[r2SCAN+rVV10] Br1 Te2 Tl2 (space group Amm2): width of the clear window above the lowest plasmon = 0.00 eV, width of the hyperbolic range of photon energy = 2.07 eV, chroma C* = 42, lightness L* = 75, redness a* = 8, yellowness b* = 41
[r²SCAN] Li2 Se8 Zr5 (space group C2/m): width of the clear window above the lowest plasmon = 0.00 eV, width of the hyperbolic range of photon energy = 0.00 eV, chroma C* = 9, lightness L* = 51, redness a* = -2, yellowness b* = -8